Relaxed structures from a DFT study of S on O's site next to interstitial O in Ga2O3 (C2/m)

They can include metastable forms and reference structures, such as a clean host or a free molecule. Learned potentials proposed many of the starting structures, and made any amorphous part.

A periodic cell (Ga68O102S), relaxed in HSE06:
171
Lattice="-3.3664 -4.563 -11.2802 -1.3865 -12.168 5.6401 -10.8923 6.084 -5.6401" pbc="T T T"
Ga -13.561 1.536 -15.247
O -13.09 -4.557 -13.537
O -13.112 -1.517 -13.499
O -13.116 1.505 -13.469
Ga -10.152 -3.023 -12.994
Ga -10.192 0.001 -12.934
O -9.188 -1.507 -12.655
O -9.214 -4.559 -12.647
Ga -13.421 -6.086 -12.387
Ga -13.467 -3.034 -12.376
Ga -13.448 -0.008 -12.328
O -11.544 -6.084 -11.718
O -11.507 -2.966 -11.714
O -5.414 -4.567 -11.617
O -11.541 0.019 -11.643
O -13.585 -7.716 -11.017
O -13.582 -4.446 -11.023
O -7.462 -6.085 -10.914
O -7.454 -3.039 -10.913
O -13.595 -1.487 -10.926
Ga -11.637 -7.786 -10.426
Ga -11.638 -4.376 -10.435
Ga -11.717 -10.715 -10.225
Ga -5.569 -6.081 -10.23
Ga -5.552 -3.034 -10.221
Ga -11.708 -1.449 -10.239
Ga -11.696 1.547 -10.24
O -9.775 -7.617 -9.916
O -3.661 -6.074 -9.906
O -9.776 -4.551 -9.917
O -9.786 -1.503 -9.92
O -9.785 1.537 -9.914
Ga -8.792 -9.148 -9.618
Ga -8.791 -6.084 -9.623
Ga -8.789 -3.019 -9.622
Ga -8.798 0.016 -9.627
O -13.681 -6.082 -9.16
O -12.056 -12.205 -9.061
O -12.029 -9.181 -9.099
O -5.928 -7.601 -9.082
O -5.921 -4.565 -9.075
O -12.029 -2.982 -9.111
O -5.926 -1.529 -9.068
O -12.044 0.04 -9.073
O -12.05 3.034 -9.052
S -12.152 -6.08 -8.98
O -8.338 -3.035 -7.852
O -8.348 0.004 -7.854
O -8.335 -12.166 -7.841
O -8.334 -9.134 -7.848
O -8.375 -6.087 -7.839
Ga -5.44 -13.683 -7.277
Ga -5.454 -10.652 -7.3
Ga -11.61 -9.135 -7.31
Ga -5.459 -7.605 -7.312
Ga -5.468 -4.584 -7.305
Ga -11.619 -3.031 -7.32
Ga -5.45 -1.536 -7.301
Ga -11.587 0.004 -7.3
Ga -11.588 3.033 -7.281
O -4.444 -12.163 -7.021
O -10.596 -10.643 -7.016
O -4.479 -9.12 -7.049
O -4.471 -6.093 -7.012
O -4.519 -3.076 -6.956
O -10.606 -1.522 -7.029
O -10.596 1.519 -7.007
O -10.608 4.557 -6.999
O -10.557 -7.656 -6.942
O -10.561 -4.51 -6.949
Ga -11.446 -6.084 -6.83
Ga -8.666 -13.686 -6.68
Ga -8.679 -10.648 -6.679
Ga -8.646 -7.628 -6.674
Ga -8.654 -4.545 -6.686
Ga -8.692 -1.515 -6.699
Ga -8.683 1.524 -6.703
Ga -2.6 -3.083 -6.63
O -6.796 -13.698 -6.003
O -6.797 -10.637 -6.009
O -12.936 -9.121 -5.993
O -6.789 -7.599 -6.003
O -6.807 -4.585 -6.005
O -6.806 -1.526 -6.011
O -6.805 1.525 -6.011
O -12.996 -6.086 -5.894
O -8.838 -12.161 -5.276
O -8.831 -9.129 -5.266
O -8.869 -6.09 -5.27
O -2.714 -4.561 -5.263
O -8.844 -3.039 -5.287
O -8.855 -0.001 -5.303
O -8.856 3.037 -5.28
O -2.733 -1.529 -5.21
Ga -6.958 -12.167 -4.578
Ga -6.933 -9.141 -4.582
Ga -6.953 -6.093 -4.601
Ga -6.964 -3.039 -4.609
Ga -6.967 -0.006 -4.625
Ga -6.959 3.023 -4.606
Ga -13.156 -7.605 -4.528
O -5.025 -15.191 -4.271
O -5.094 -12.167 -4.305
O -5.02 -9.141 -4.28
O -11.201 -7.584 -4.269
O -5.042 -6.091 -4.268
O -11.203 -4.594 -4.283
O -11.184 -1.525 -4.298
O -11.189 1.527 -4.284
O -5.063 -3.05 -4.24
O -5.071 -0.005 -4.24
Ga -4.012 -13.652 -3.961
Ga -4.01 -10.681 -3.968
Ga -10.192 -9.105 -3.989
Ga -4.047 -7.616 -3.981
Ga -4.063 -4.567 -3.976
Ga -10.212 -3.057 -4.021
Ga -4.084 -1.523 -3.95
Ga -10.201 0 -4.016
Ga -10.202 3.049 -3.991
Ga -10.179 -6.088 -3.935
O -7.302 -4.569 -3.458
O -7.301 -1.521 -3.462
O -7.302 1.512 -3.458
O -7.306 -10.639 -3.425
O -7.297 -7.603 -3.441
O -9.737 -3.06 -2.258
O -9.746 -9.112 -2.209
O -3.592 -7.59 -2.203
O -9.727 -6.099 -2.181
O -3.601 -4.553 -2.204
O -3.607 -1.517 -2.183
O -3.603 1.516 -2.187
O -3.779 -13.78 -2.101
O -3.783 -10.555 -2.105
Ga -6.828 -10.63 -1.658
Ga -6.864 -7.585 -1.662
Ga -6.792 -4.57 -1.71
Ga -6.82 -1.515 -1.708
O -5.836 -6.089 -1.382
O -12 -4.575 -1.392
O -5.848 -3.038 -1.371
O -5.896 -12.169 -1.326
O -5.901 -9.089 -1.319
Ga -3.924 -6.077 -1.057
Ga -10.1 -4.573 -1.072
Ga -3.99 -12.167 -1.042
Ga -3.979 -9.081 -0.998
Ga -10.09 -7.616 -1.02
Ga -3.931 -3.04 -1.039
Ga -3.932 0.005 -1.027
O -2.047 -9.129 -0.358
O -8.193 -7.611 -0.351
O -2.042 -6.081 -0.368
O -8.142 -4.631 -0.424
O -2.045 -3.042 -0.357
O -4.115 -10.644 0.428
O -4.097 -7.602 0.374
O -10.237 -6.11 0.373
O -4.094 -4.569 0.359
Ga -2.199 -7.606 1.041
Ga -2.207 -4.565 1.049
Ga -2.264 -10.642 1.116
O -6.441 -9.131 1.399
O -6.426 -6.099 1.368
Ga -5.464 -10.658 1.687
Ga -5.442 -7.618 1.672
O -2.538 -9.107 2.227
O -2.539 -6.088 2.2
O -2.579 -12.171 2.264
Ga -2.097 -12.178 4.018

A periodic cell (Ga68O102S, charge -2), relaxed in HSE06:
171
Lattice="-3.3664 -4.563 -11.2802 -1.3865 -12.168 5.6401 -10.8923 6.084 -5.6401" pbc="T T T"
Ga -13.529 1.508 -15.272
O -13.152 -4.463 -13.57
O -13.137 -1.491 -13.5
O -13.116 1.553 -13.479
Ga -10.165 -3.015 -12.956
Ga -10.18 0.042 -12.957
O -9.183 -1.493 -12.658
Ga -13.346 -5.984 -12.464
Ga -13.462 -2.997 -12.333
Ga -13.45 0.021 -12.331
O -11.534 -5.799 -11.831
O -11.531 -2.943 -11.694
O -11.55 0.011 -11.662
O -5.421 -4.575 -11.625
O -13.598 -4.449 -10.95
O -7.48 -6.091 -10.907
O -7.422 -2.984 -10.919
O -13.615 -1.487 -10.935
S -13.556 -7.603 -10.796
Ga -11.622 -4.467 -10.37
Ga -11.693 -1.477 -10.265
Ga -5.602 -6.086 -10.216
Ga -5.599 -3.056 -10.224
Ga -11.721 1.536 -10.208
O -9.678 -4.471 -10.044
O -9.809 -7.605 -9.882
O -3.685 -6.074 -9.89
O -9.773 -1.481 -9.922
O -9.808 1.529 -9.855
Ga -8.868 -9.165 -9.623
Ga -11.717 -7.606 -9.551
Ga -8.859 -6.049 -9.622
Ga -8.763 -2.981 -9.621
Ga -8.799 0.031 -9.618
O -12.011 -12.227 -9.09
O -11.667 -9.441 -9.084
O -5.932 -7.607 -9.067
O -11.686 -5.768 -9.095
O -5.978 -4.572 -9.071
O -12 -2.978 -9.118
O -12.056 0.011 -9.082
O -5.805 -1.509 -9.046
O -12.099 3.025 -9.01
O -8.318 -9.152 -7.869
O -12.65 -7.607 -7.897
O -8.32 -6.055 -7.867
O -8.335 -12.162 -7.836
O -8.343 -3.035 -7.847
O -8.334 -0.002 -7.847
Ga -5.462 -10.653 -7.31
Ga -5.458 -7.604 -7.303
Ga -5.514 -4.591 -7.304
Ga -11.573 -3.085 -7.342
Ga -11.592 -0.03 -7.313
Ga -11.613 3.013 -7.261
Ga -11.646 -9.045 -7.229
Ga -11.65 -6.163 -7.241
Ga -5.363 -1.51 -7.249
O -4.43 -12.146 -7.061
O -4.487 -9.121 -7.021
O -4.482 -6.084 -7.024
O -10.595 -1.539 -7.027
O -10.614 1.493 -6.999
O -10.628 4.53 -6.975
O -10.611 -10.621 -6.902
O -10.449 -7.602 -6.851
O -10.616 -4.587 -6.922
O -4.549 -3.116 -6.893
Ga -8.654 -13.679 -6.691
Ga -8.708 -10.624 -6.685
Ga -8.627 -7.602 -6.72
Ga -8.718 -4.574 -6.689
Ga -8.677 -1.524 -6.698
Ga -8.701 1.51 -6.687
Ga -2.599 -3.07 -6.6
O -6.757 -13.673 -6.005
O -6.801 -10.637 -6.01
O -6.798 -7.603 -6.008
O -6.831 -4.573 -5.999
O -6.786 -1.513 -6.01
O -6.82 1.527 -5.99
O -12.996 -9.194 -5.878
O -12.984 -6.024 -5.874
O -8.832 -12.171 -5.259
O -8.829 -6.059 -5.254
O -2.75 -4.593 -5.258
O -8.844 -3.025 -5.302
O -8.857 -0.004 -5.298
O -8.872 3.009 -5.271
O -8.819 -9.153 -5.242
O -2.729 -1.526 -5.179
Ga -6.99 -12.13 -4.591
Ga -6.959 -9.124 -4.583
Ga -6.977 -6.071 -4.583
Ga -6.959 -3.04 -4.617
Ga -6.954 -0.011 -4.609
Ga -6.954 3.007 -4.588
Ga -13.146 -7.615 -4.528
O -5.119 -15.288 -4.257
O -5.115 -12.076 -4.263
O -5.045 -9.118 -4.262
O -5.057 -6.089 -4.281
O -11.179 -1.519 -4.304
O -11.221 1.545 -4.303
O -11.232 -7.634 -4.246
O -11.189 -4.567 -4.235
O -5.061 -3.047 -4.217
O -5.05 -0.015 -4.224
Ga -4.013 -10.626 -4.001
Ga -10.19 -9.124 -3.989
Ga -4.054 -7.598 -3.991
Ga -10.228 -6.116 -4.048
Ga -4.08 -4.571 -3.961
Ga -10.19 -3.046 -4.03
Ga -10.231 0.028 -4.05
Ga -10.222 3.053 -3.991
Ga -4.075 -1.535 -3.919
Ga -4.384 -13.682 -3.798
O -7.277 -4.546 -3.451
O -7.285 -1.521 -3.465
O -7.336 -10.621 -3.416
O -7.292 -7.599 -3.436
O -7.293 1.499 -3.438
O -9.788 -6.187 -2.274
O -9.689 -3.037 -2.278
O -3.589 -10.673 -2.207
O -9.756 -9.15 -2.204
O -3.564 -7.612 -2.226
O -3.595 -4.56 -2.195
O -3.589 -1.535 -2.165
O -3.556 1.526 -2.197
O -4.18 -13.685 -2.031
Ga -6.813 -7.592 -1.668
Ga -6.799 -4.569 -1.685
Ga -6.796 -1.485 -1.698
Ga -6.87 -10.599 -1.65
O -5.827 -9.111 -1.384
O -5.786 -6.095 -1.448
O -11.958 -4.585 -1.387
O -5.855 -3.029 -1.358
O -5.784 0.037 -1.436
O -5.919 -12.081 -1.245
Ga -9.979 -4.659 -1.183
Ga -3.905 -9.132 -1.063
Ga -3.916 -6.095 -1.051
Ga -3.968 -12.135 -0.961
Ga -10.098 -7.649 -1.039
Ga -3.951 -3.049 -1.012
Ga -3.916 0 -1.038
O -8.168 -4.844 -0.541
O -2.025 -9.13 -0.388
O -8.168 -7.699 -0.395
O -2.042 -6.088 -0.376
O -2.063 -3.052 -0.334
O -4.052 -7.643 0.343
O -10.234 -6.196 0.349
O -4.11 -10.622 0.384
O -4.115 -4.566 0.367
Ga -8.259 -6.181 0.925
Ga -2.188 -7.623 1.022
Ga -2.209 -10.66 1.08
Ga -2.244 -4.562 1.054
O -6.31 -6.185 1.238
O -6.41 -9.158 1.375
Ga -5.44 -10.673 1.681
Ga -5.374 -7.667 1.659
O -2.524 -9.124 2.211
O -2.539 -6.099 2.188
O -2.574 -12.171 2.27
Ga -2.075 -12.18 4.02
Ga -2.031 -9.128 3.988

A periodic cell (Ga68O102S), relaxed in DD-r2SCAN (26.5% exact exchange):
171
Lattice="-3.3153 -4.5262 -11.2031 -1.3831 -12.0698 5.6015 -10.7797 6.0349 -5.6015" pbc="T T T"
Ga -13.4 1.525 -15.143
O -12.933 -4.521 -13.443
O -12.955 -1.503 -13.407
O -12.959 1.495 -13.378
Ga -10.039 -2.998 -12.906
Ga -10.078 0.002 -12.847
O -9.103 -4.521 -12.564
O -9.077 -1.494 -12.572
Ga -13.271 -6.037 -12.298
Ga -13.313 -3.007 -12.291
Ga -13.296 -0.007 -12.243
O -11.411 -6.036 -11.63
O -11.375 -2.94 -11.63
O -11.408 0.02 -11.561
O -5.34 -4.53 -11.536
O -13.437 -7.655 -10.943
O -13.435 -4.409 -10.949
O -13.449 -1.477 -10.855
O -7.373 -6.037 -10.844
O -7.366 -3.014 -10.844
Ga -11.508 -7.72 -10.352
Ga -11.51 -4.344 -10.36
Ga -11.588 -10.628 -10.158
Ga -5.499 -6.032 -10.161
Ga -5.484 -3.01 -10.153
Ga -11.579 -1.438 -10.171
Ga -11.57 1.533 -10.17
O -9.663 -7.557 -9.849
O -3.609 -6.024 -9.836
O -9.664 -4.513 -9.85
O -9.677 -1.491 -9.85
O -9.678 1.525 -9.844
Ga -8.685 -9.076 -9.552
Ga -8.684 -6.035 -9.558
Ga -8.682 -2.994 -9.556
Ga -8.693 0.017 -9.56
O -13.538 -6.033 -9.108
O -11.934 -12.106 -9.001
O -11.905 -9.107 -9.037
O -5.863 -7.539 -9.019
O -5.857 -4.528 -9.013
O -11.905 -2.958 -9.048
O -5.864 -1.517 -9.006
O -11.921 0.038 -9.011
O -11.928 3.009 -8.99
S -12.02 -6.031 -8.907
O -8.234 -12.067 -7.788
O -8.231 -9.061 -7.795
O -8.275 -6.038 -7.786
O -8.235 -3.01 -7.798
O -8.248 0.004 -7.801
Ga -11.493 -9.06 -7.261
Ga -5.397 -7.544 -7.263
Ga -5.408 -4.547 -7.257
Ga -11.501 -3.008 -7.27
Ga -5.39 -1.523 -7.252
Ga -11.469 0.002 -7.251
Ga -5.379 -13.573 -7.226
Ga -5.393 -10.566 -7.249
Ga -11.47 3.008 -7.233
O -4.386 -12.065 -6.975
O -10.482 -10.556 -6.971
O -4.42 -9.047 -7.004
O -4.413 -6.043 -6.967
O -10.491 -1.511 -6.983
O -10.481 1.506 -6.962
O -10.492 4.519 -6.955
O -10.44 -7.598 -6.893
O -10.444 -4.47 -6.9
O -4.461 -3.05 -6.912
Ga -11.319 -6.035 -6.771
Ga -8.596 -1.503 -6.652
Ga -8.587 1.511 -6.658
Ga -8.571 -13.575 -6.636
Ga -8.584 -10.562 -6.634
Ga -8.548 -7.568 -6.629
Ga -8.556 -4.507 -6.64
Ga -2.561 -3.057 -6.584
O -6.719 -13.588 -5.96
O -6.72 -10.55 -5.965
O -6.71 -7.538 -5.959
O -6.727 -4.548 -5.96
O -6.728 -1.513 -5.966
O -6.727 1.512 -5.967
O -12.801 -9.046 -5.948
O -12.862 -6.037 -5.852
O -8.752 -3.014 -5.253
O -8.764 -0.001 -5.269
O -8.748 -12.063 -5.244
O -8.739 -9.056 -5.234
O -8.778 -6.042 -5.239
O -2.68 -4.526 -5.23
O -2.701 -1.518 -5.179
O -8.765 3.012 -5.249
Ga -6.861 -9.068 -4.551
Ga -6.879 -6.045 -4.571
Ga -6.891 -3.015 -4.577
Ga -6.895 -0.006 -4.594
Ga -6.886 2.999 -4.576
Ga -6.889 -12.069 -4.548
Ga -13.024 -7.544 -4.499
O -5.044 -12.069 -4.274
O -11.09 -4.559 -4.251
O -11.071 -1.512 -4.263
O -11.076 1.515 -4.251
O -4.973 -15.069 -4.241
O -4.968 -9.067 -4.249
O -11.088 -7.52 -4.239
O -4.987 -6.044 -4.236
O -5.01 -3.028 -4.209
O -5.018 -0.005 -4.209
Ga -10.084 -9.031 -3.963
Ga -3.994 -7.557 -3.953
Ga -10.103 -3.033 -3.992
Ga -10.091 0 -3.986
Ga -10.093 3.025 -3.964
Ga -3.965 -13.542 -3.935
Ga -3.962 -10.595 -3.942
Ga -10.066 -6.039 -3.906
Ga -4.011 -4.532 -3.948
Ga -4.035 -1.512 -3.924
O -7.24 -10.553 -3.4
O -7.231 -7.542 -3.418
O -7.235 -4.534 -3.434
O -7.233 -1.509 -3.437
O -7.235 1.5 -3.434
O -9.642 -9.039 -2.196
O -3.544 -7.53 -2.187
O -9.62 -6.052 -2.165
O -3.553 -4.517 -2.189
O -9.632 -3.036 -2.241
O -3.561 -1.506 -2.17
O -3.557 1.504 -2.174
O -3.728 -13.67 -2.089
O -3.731 -10.468 -2.093
Ga -6.801 -7.524 -1.652
Ga -6.73 -4.535 -1.699
Ga -6.755 -1.503 -1.696
Ga -6.764 -10.545 -1.647
O -5.775 -6.041 -1.375
O -11.88 -4.539 -1.387
O -5.788 -3.014 -1.365
O -5.833 -12.071 -1.32
O -5.839 -9.015 -1.313
Ga -9.998 -4.538 -1.064
Ga -3.944 -12.069 -1.037
Ga -3.937 -9.008 -0.99
Ga -9.99 -7.556 -1.013
Ga -3.882 -6.029 -1.048
Ga -3.889 -3.016 -1.032
Ga -3.89 0.005 -1.021
O -2.023 -9.057 -0.35
O -2.017 -6.032 -0.361
O -8.061 -4.596 -0.417
O -2.021 -3.018 -0.351
O -8.111 -7.551 -0.346
O -4.079 -10.556 0.42
O -4.06 -7.54 0.369
O -10.143 -6.06 0.366
O -4.056 -4.532 0.353
Ga -2.181 -7.544 1.035
Ga -2.188 -4.528 1.041
Ga -2.245 -10.555 1.107
O -6.385 -9.057 1.391
O -6.368 -6.05 1.36
Ga -5.412 -10.573 1.674
Ga -5.387 -7.557 1.66
O -2.566 -12.072 2.247
O -2.524 -9.032 2.213
O -2.525 -6.038 2.187
Ga -2.087 -12.079 3.989

A periodic cell (Ga68O102S, charge -2), relaxed in DD-r2SCAN (26.5% exact exchange):
171
Lattice="-3.3153 -4.5262 -11.2031 -1.3831 -12.0698 5.6015 -10.7797 6.0349 -5.6015" pbc="T T T"
Ga -13.371 1.496 -15.164
O -12.997 -4.425 -13.473
O -12.984 -1.476 -13.405
O -12.962 1.544 -13.384
Ga -10.054 -2.99 -12.865
Ga -10.069 0.043 -12.865
O -9.076 -1.481 -12.571
Ga -13.199 -5.935 -12.374
Ga -13.311 -2.971 -12.246
Ga -13.302 0.022 -12.242
O -11.402 -5.753 -11.74
O -11.402 -2.917 -11.608
O -11.421 0.012 -11.575
O -5.349 -4.538 -11.538
O -13.453 -4.413 -10.875
O -13.472 -1.475 -10.86
O -7.395 -6.042 -10.832
O -7.338 -2.959 -10.844
S -13.416 -7.542 -10.716
Ga -11.497 -4.43 -10.293
Ga -11.57 -1.465 -10.192
Ga -5.534 -6.037 -10.142
Ga -5.534 -3.032 -10.149
Ga -11.598 1.522 -10.134
O -9.573 -4.433 -9.972
O -9.705 -7.544 -9.815
O -3.637 -6.024 -9.817
O -9.67 -1.469 -9.848
O -9.704 1.517 -9.781
Ga -8.769 -9.093 -9.557
Ga -8.759 -6.001 -9.555
Ga -8.661 -2.956 -9.551
Ga -11.592 -7.545 -9.479
Ga -8.699 0.031 -9.549
O -11.892 -12.13 -9.024
O -11.542 -9.368 -9.013
O -5.869 -7.546 -9
O -11.561 -5.719 -9.024
O -5.918 -4.535 -9.005
O -11.881 -2.954 -9.05
O -5.742 -1.497 -8.976
O -11.937 0.01 -9.014
O -11.98 3 -8.945
O -8.238 -12.064 -7.779
O -8.226 -9.077 -7.814
O -12.537 -7.546 -7.843
O -8.227 -6.009 -7.81
O -8.246 -3.014 -7.789
O -8.237 -0.004 -7.791
Ga -5.404 -10.566 -7.255
Ga -5.459 -4.556 -7.251
Ga -11.458 -3.062 -7.287
Ga -11.477 -0.032 -7.259
Ga -5.339 -13.581 -7.237
Ga -11.535 -8.974 -7.175
Ga -5.398 -7.543 -7.249
Ga -11.54 -6.113 -7.187
Ga -5.298 -1.497 -7.192
Ga -11.497 2.987 -7.208
O -4.374 -12.047 -7.012
O -4.431 -9.048 -6.971
O -4.426 -6.035 -6.975
O -10.483 -1.529 -6.977
O -10.502 1.479 -6.95
O -10.506 -4.552 -6.868
O -10.515 4.492 -6.928
O -10.501 -10.536 -6.849
O -10.346 -7.541 -6.808
O -4.498 -3.097 -6.835
Ga -8.537 -7.542 -6.668
Ga -8.562 -13.568 -6.641
Ga -8.615 -10.538 -6.636
Ga -8.625 -4.539 -6.639
Ga -2.565 -3.044 -6.552
Ga -8.582 -1.513 -6.648
Ga -8.608 1.496 -6.638
O -6.681 -13.562 -5.954
O -6.727 -10.55 -5.962
O -6.722 -7.542 -5.96
O -6.709 -1.503 -5.962
O -6.757 -4.54 -5.949
O -6.747 1.514 -5.942
O -12.865 -9.118 -5.832
O -12.853 -5.977 -5.827
O -8.755 -3.002 -5.264
O -8.768 -0.005 -5.262
O -8.745 -12.074 -5.223
O -8.731 -9.076 -5.208
O -8.741 -6.015 -5.218
O -2.718 -4.557 -5.22
O -8.784 2.984 -5.236
O -2.701 -1.513 -5.142
Ga -6.922 -12.032 -4.554
Ga -6.889 -3.016 -4.581
Ga -6.885 -0.012 -4.574
Ga -6.885 2.981 -4.554
Ga -6.887 -9.05 -4.549
Ga -13.019 -7.553 -4.495
Ga -6.906 -6.024 -4.548
O -11.069 -1.507 -4.266
O -11.112 1.532 -4.266
O -5.069 -15.169 -4.221
O -5.066 -11.974 -4.227
O -4.992 -9.045 -4.226
O -11.124 -7.573 -4.212
O -5.005 -6.041 -4.245
O -11.081 -4.529 -4.197
O -5.011 -3.024 -4.178
O -5.001 -0.016 -4.186
Ga -3.963 -10.541 -3.968
Ga -10.085 -9.05 -3.959
Ga -4.004 -7.537 -3.958
Ga -10.124 -6.067 -4.017
Ga -10.084 -3.021 -3.997
Ga -10.124 0.028 -4.018
Ga -10.116 3.029 -3.96
Ga -4.031 -4.535 -3.929
Ga -4.029 -1.524 -3.886
Ga -4.341 -13.571 -3.768
O -7.272 -10.534 -3.389
O -7.226 -7.539 -3.408
O -7.214 -4.511 -3.422
O -7.221 -1.51 -3.436
O -7.229 1.486 -3.41
O -9.686 -6.14 -2.257
O -9.587 -3.014 -2.257
O -3.545 -10.59 -2.188
O -9.655 -9.078 -2.188
O -3.519 -7.552 -2.206
O -3.55 -4.524 -2.176
O -3.513 1.515 -2.178
O -3.544 -1.522 -2.146
O -4.159 -13.574 -2.013
Ga -6.752 -7.529 -1.653
Ga -6.734 -4.531 -1.67
Ga -6.732 -1.474 -1.683
Ga -6.813 -10.51 -1.635
O -5.769 -9.037 -1.374
O -5.728 -6.045 -1.438
O -11.841 -4.55 -1.378
O -5.727 0.037 -1.425
O -5.793 -3.005 -1.35
O -5.865 -11.977 -1.226
Ga -9.883 -4.623 -1.171
Ga -3.868 -9.06 -1.051
Ga -3.932 -12.038 -0.95
Ga -9.999 -7.59 -1.03
Ga -3.876 -6.047 -1.038
Ga -3.909 -3.025 -1
Ga -3.877 0.001 -1.026
O -8.088 -4.806 -0.528
O -2.005 -9.058 -0.375
O -8.091 -7.64 -0.388
O -2.02 -6.039 -0.364
O -2.042 -3.027 -0.324
O -4.019 -7.581 0.341
O -10.141 -6.147 0.346
O -4.076 -10.534 0.384
O -4.081 -4.531 0.366
Ga -8.186 -6.133 0.924
Ga -2.172 -7.561 1.02
Ga -2.195 -10.572 1.078
Ga -2.229 -4.526 1.052
O -6.256 -6.139 1.232
O -6.358 -9.086 1.372
Ga -5.39 -10.589 1.675
Ga -5.322 -7.609 1.652
O -2.515 -9.049 2.203
O -2.529 -6.05 2.179
O -2.564 -12.072 2.258
Ga -2.069 -12.083 3.996

A periodic cell (Ga68O102S, charge -2), relaxed in r2SCAN:
171
Lattice="-3.3555 -4.5596 -11.2827 -1.3864 -12.1589 5.6413 -10.8701 6.0794 -5.6413" pbc="T T T"
Ga -13.555 -1.509 -15.269
Ga -13.493 1.506 -15.269
O -13.105 -4.46 -13.568
O -13.092 -1.489 -13.5
O -13.069 1.554 -13.479
Ga -10.146 -3.013 -12.958
Ga -10.163 0.042 -12.959
O -9.161 -1.492 -12.662
Ga -13.316 -5.981 -12.46
Ga -13.431 -2.994 -12.335
Ga -13.421 0.021 -12.331
O -11.504 -5.805 -11.818
O -11.504 -2.941 -11.689
O -11.523 0.012 -11.655
O -5.405 -4.572 -11.618
O -13.571 -4.449 -10.956
O -7.467 -6.087 -10.911
O -7.41 -2.982 -10.924
O -13.59 -1.487 -10.939
S -13.535 -7.598 -10.796
Ga -11.597 -4.462 -10.368
Ga -11.672 -1.476 -10.262
Ga -5.591 -6.082 -10.213
Ga -5.589 -3.054 -10.221
Ga -11.701 1.533 -10.204
O -9.66 -4.466 -10.04
O -9.794 -7.599 -9.886
O -3.678 -6.068 -9.884
O -9.757 -1.481 -9.916
O -9.792 1.528 -9.848
Ga -8.85 -9.159 -9.621
Ga -11.7 -7.601 -9.552
Ga -8.839 -6.046 -9.619
Ga -8.739 -2.978 -9.616
Ga -8.779 0.031 -9.615
O -12.006 -12.218 -9.089
O -11.653 -9.436 -9.082
O -5.936 -7.602 -9.064
O -11.673 -5.762 -9.092
O -5.984 -4.569 -9.069
O -11.994 -2.976 -9.116
O -12.05 0.01 -9.078
O -5.807 -1.509 -9.041
O -12.093 3.022 -9.008
O -8.289 -9.145 -7.869
O -12.645 -7.602 -7.895
O -8.291 -6.052 -7.865
O -8.302 -12.153 -7.834
O -8.31 -3.035 -7.844
O -8.301 -0.002 -7.846
Ga -5.391 -13.681 -7.292
Ga -5.456 -10.646 -7.31
Ga -5.45 -7.6 -7.303
Ga -5.511 -4.591 -7.305
Ga -11.555 -3.083 -7.342
Ga -11.574 -0.031 -7.312
Ga -11.595 3.011 -7.262
Ga -11.631 -9.04 -7.228
Ga -11.636 -6.157 -7.24
Ga -5.345 -1.509 -7.248
O -4.417 -12.137 -7.063
O -4.474 -9.116 -7.023
O -4.469 -6.08 -7.028
O -10.572 -1.539 -7.029
O -10.591 1.492 -7.001
O -10.606 4.526 -6.978
O -10.591 -10.614 -6.901
O -10.433 -7.597 -6.855
O -10.596 -4.585 -6.921
O -4.542 -3.122 -6.884
Ga -8.636 -13.668 -6.69
Ga -8.69 -10.616 -6.685
Ga -8.611 -7.597 -6.716
Ga -8.7 -4.572 -6.687
Ga -8.656 -1.523 -6.697
Ga -8.683 1.508 -6.687
Ga -2.595 -3.068 -6.598
O -6.74 -13.663 -5.994
O -6.786 -10.628 -6.002
O -6.781 -7.598 -5.999
O -6.817 -4.574 -5.99
O -6.767 -1.513 -6.003
O -6.806 1.527 -5.982
O -12.97 -9.185 -5.871
O -12.958 -6.022 -5.866
O -8.82 -12.163 -5.263
O -8.816 -6.058 -5.257
O -2.747 -4.592 -5.259
O -8.829 -3.024 -5.304
O -8.842 -0.005 -5.302
O -8.859 3.008 -5.275
O -8.805 -9.143 -5.248
O -2.729 -1.525 -5.182
Ga -6.981 -12.121 -4.585
Ga -6.946 -9.117 -4.581
Ga -6.965 -6.068 -4.579
Ga -6.947 -3.038 -4.613
Ga -6.943 -0.012 -4.606
Ga -6.944 3.003 -4.584
Ga -13.125 -7.609 -4.525
O -5.11 -12.062 -4.255
O -5.036 -9.111 -4.254
O -5.05 -6.085 -4.275
O -11.159 -1.519 -4.295
O -11.203 1.543 -4.294
O -5.113 -15.281 -4.248
O -11.215 -7.629 -4.237
O -11.172 -4.563 -4.225
O -5.055 -3.046 -4.204
O -5.045 -0.016 -4.213
Ga -3.998 -10.618 -3.995
Ga -10.168 -9.117 -3.985
Ga -4.041 -7.592 -3.985
Ga -10.207 -6.112 -4.042
Ga -4.068 -4.569 -3.954
Ga -10.166 -3.044 -4.022
Ga -10.207 0.027 -4.043
Ga -4.064 -1.534 -3.911
Ga -4.376 -13.671 -3.798
O -7.291 -1.521 -3.461
O -7.342 -10.612 -3.414
O -7.295 -7.595 -3.432
O -7.283 -4.543 -3.447
O -7.298 1.497 -3.434
O -9.753 -6.183 -2.271
O -9.655 -3.036 -2.272
O -3.566 -10.668 -2.204
O -9.723 -9.144 -2.202
O -3.541 -7.607 -2.222
O -3.571 -4.558 -2.191
O -3.564 -1.533 -2.161
O -3.534 1.525 -2.193
O -4.195 -13.675 -2.028
Ga -6.806 -7.585 -1.668
Ga -6.791 -4.563 -1.684
Ga -6.788 -1.486 -1.697
Ga -6.867 -10.587 -1.65
O -5.774 -6.089 -1.451
O -5.815 -9.103 -1.385
O -11.935 -4.583 -1.388
O -5.839 -3.027 -1.361
O -5.773 0.036 -1.437
O -5.912 -12.064 -1.235
Ga -9.96 -4.656 -1.177
Ga -3.898 -9.126 -1.061
Ga -3.965 -12.126 -0.957
Ga -10.079 -7.645 -1.038
Ga -3.908 -6.091 -1.047
Ga -3.942 -3.047 -1.009
Ga -3.909 0 -1.033
O -8.149 -4.832 -0.526
O -2.02 -9.125 -0.376
O -8.153 -7.694 -0.388
O -2.036 -6.083 -0.365
O -2.058 -3.049 -0.324
O -4.049 -7.637 0.341
O -10.218 -6.188 0.345
O -4.108 -10.611 0.384
O -4.113 -4.564 0.367
Ga -8.246 -6.179 0.929
Ga -2.187 -7.617 1.027
Ga -2.21 -10.65 1.087
Ga -2.244 -4.56 1.061
O -6.302 -6.184 1.243
O -6.405 -9.152 1.383
Ga -5.429 -10.666 1.689
Ga -5.36 -7.664 1.666
O -2.54 -9.115 2.217
O -2.554 -6.095 2.193
O -2.59 -12.161 2.274
Ga -2.08 -12.171 4.022
